Simulation summary

When a single NH₃ molecule on suspended graphene with a one-ring hexavacancy whose 6 edge carbons are substituted by nitrogen is calculated with RPBE-D3(0) on r2SCAN+rVV10 geometries (remark: r2SCAN+rVV10 missed its lab check on the few such cases measured; partly strain, at r2SCAN+rVV10's lattice constant), the energy at the top of the permeation barrier, measured from the gas-phase level is 0.165 eV and the translocation barrier measured from the physisorption minimum is 0.53 eV.

When one H2 molecule on free-standing monolayer h-BN with a ten-atom hole (two fused rings) whose 8 rim atoms each carry one H (the relaxed defect's two sides differ, and one is called the upper) is calculated with HSE06-D3(BJ) on r2SCAN+rVV10 geometries (remark: r2SCAN+rVV10 missed its lab check on the few such cases measured; partly strain, at r2SCAN+rVV10's lattice constant), the energy at the top of the permeation barrier, measured from the gas-phase level is 0.063 eV and the barrier to pass through the sheet from its physisorption well on the upper side is 0.127 eV.

When one Ne atom on free-standing graphene with a six-atom hole (one ring) whose 6 rim atoms each carry one H is calculated with HSE06-D3(BJ) on r2SCAN+rVV10 geometries (remark: r2SCAN+rVV10 missed its lab check on the few such cases measured; partly strain, at r2SCAN+rVV10's lattice constant), the energy at the top of the permeation barrier, measured from the gas-phase level is 0.88 eV and the translocation barrier measured from the physisorption minimum is 0.92 eV.

We ran RPBE-D3(0) on r2SCAN+rVV10 geometries on one Xe atom on free-standing monolayer h-BN with a triangular nine-atom hole (six B and three N) whose 9 rim atoms each carry one H (remark: r2SCAN+rVV10 missed its lab check on the few such cases measured; partly strain, at r2SCAN+rVV10's lattice constant) and found that its energy at the top of the permeation barrier, measured from the gas-phase level is 0.34 eV and its translocation barrier measured from the physisorption minimum is 0.54 eV.